Q: What does r²SCAN+rVV10 give for AlBiBa2S5 (space group Pnma)?
A: The mean Bader charge on barium atoms is 1.51 e, the mean Bader charge on bismuth atoms is 1.35 e, the mean Bader charge on aluminum atoms is 2.33 e and the mean Bader charge on sulfur atoms is -1.34 e.

Task: estimate the r2SCAN result for Zn10Pd2Mg (space group Fmmm).
Answer: nearest-neighbour Zn–Zn distance 2.54 angstrom, shortest Pd–Zn distance 2.56 angstrom and shortest Mg–Zn distance 2.98 angstrom